Calculated properties

| Crystal | System | Method | Remark | Result |
|---|---|---|---|---|
| the gas-phase oxidative addition Pt(CH3)2(CO) + SiH4 → PtH(SiH3)(CH3)2(CO) | - | PW6B95-D3(BJ)//ωB97X-D3(BJ) | the same calculation in ωB97M-V missed its lab check on transition metals' reaction enthalpies; the bond is only partly broken in the product | enthalpy change of the reaction at 298 K -71.7 kJ mol⁻¹ |
| gas-phase reaction CH3NHCCH → CH3NCCH + H | - | CCSD(T)//PBE0-D3(BJ) | not checked against measurements | reaction enthalpy Δ$_{r}$H at T = 298 K 350.7 kJ mol⁻¹ |
| gas-phase reaction Al(N(CH3)2)Br2 → Al(N(CH3)2)Br + Br | - | r2SCAN+rVV10//PBE0-D3(BJ) | not checked against measurements | reaction enthalpy Δ$_{r}$H at T = 298 K 416.5 kJ mol⁻¹ |
| silyl-transfer reaction InF$_{3}$ + SiH$_{4}$ → In(SiH$_{3}$)F$_{2}$ + HF in the gas phase | - | CCSD(T)//ωB97X-D3(BJ) | not checked against measurements | enthalpy change of the reaction at 298 K -19.8 kJ mol⁻¹ |
| gas-phase reaction Zr(OtBu)4 → Zr(OH)(OtBu)3 + Me2C=CH2 | - | PBE0-D3(BJ) | not checked against measurements | reaction enthalpy ΔH$_{r}$ at T = 298 K 79.9 kJ mol⁻¹; molar reaction entropy Δ_rS_m at 298 K and 1 bar 181 J/(mol K) |
| gas-phase reaction In(iPr)3 → InH(iPr)2 + propene | - | ωB97M(2)//PBE0-D3(BJ) | not checked against measurements | reaction enthalpy ΔH$_{r}$ at T = 298 K 82.7 kJ mol⁻¹ |
| the gas-phase reaction AlCl2F → AlCl2 + F | - | RPBE//PBE0-D3(BJ) | not checked against measurements | reaction enthalpy Δ$_{r}$H at T = 298 K 603.5 kJ mol⁻¹ |
| gas-phase reaction MoOF3 + SiH4 → Mo(O)HF2 + SiH3F | - | ωB97M-V//PBE0-D3(BJ) | not checked against measurements | reaction enthalpy ΔH$_{r}$ at T = 298 K -44.7 kJ mol⁻¹; free energy change ΔG for the reaction at 298 K, 1 bar -46 kJ mol⁻¹; free energy change ΔG for the reaction at 500 K, 1 bar -48 kJ mol⁻¹; free energy change ΔG for the reaction at 700 K, 1 bar -51 kJ mol⁻¹ |
| the gas-phase reaction Ni(Me-amd)2 → Ni(Me-amd) + Me-amd | Me-amd: N,N'-dimethylacetamidinate | rev-vdW-DF2//PBE0-D3(BJ) | not checked against measurements | reaction enthalpy Δ$_{r}$H at T = 298 K 378.1 kJ mol⁻¹ |
| the gas-phase ligand exchange HfF4 + Al(CH3)3 → Hf(CH3)F3 + Al(CH3)2F | - | PW6B95-D3(BJ)//ωB97X-D3(BJ) | not checked against measurements | enthalpy change of the reaction at 298 K 9.9 kJ mol⁻¹ |
| gas-phase reaction CH3C(CH3)NCCH → CH3C(CH2)NCCH + H | - | ωB97M(2)//PBE0-D3(BJ) | - | reaction enthalpy Δ$_{r}$H at T = 298 K 368.3 kJ mol⁻¹ |
| the gas-phase reaction Mo(CH2CHCHCH2)3 → Mo(CH2CHCHCH2)2 + CH2CHCHCH2 | - | r2SCAN+rVV10//PBE0-D3(BJ) | not checked against measurements; a ground state's spin is unsure | reaction enthalpy Δ$_{r}$H at T = 298 K 166.6 kJ mol⁻¹ |
| the gas-phase reaction AsH2(NiPr2) → AsH + HNiPr2 | - | CCSD(T)//PBE0-D3(BJ) | not checked against measurements | reaction enthalpy ΔH$_{r}$ at T = 298 K 109.3 kJ mol⁻¹ |
| gas-phase oxidative addition of HCl to Ir(acac) to give IrH(acac)Cl | acac: acetylacetonate | r2SCAN-D4//ωB97X-D3(BJ) | the same calculation in ωB97M-V missed its lab check on transition metals' reaction enthalpies | enthalpy change of the reaction at 298 K -258.8 kJ mol⁻¹ |
| vapor-phase conversion of MoOCl$_{4}$ and CO to MoCl$_{4}$ and CO$_{2}$ via oxygen transfer | - | CCSD(T)//ωB97X-D3(BJ) | the same calculation in ωB97M-V missed its lab check on transition metals' reaction enthalpies | enthalpy change of the reaction at 298 K -59.6 kJ mol⁻¹ |
| gas-phase reaction SiMe2Cl2 + H2O → SiMe2Cl(OH) + HCl | - | ωB97M(2)//PBE0-D3(BJ) | - | reaction enthalpy ΔH$_{r}$ at T = 298 K -5.0 kJ mol⁻¹ |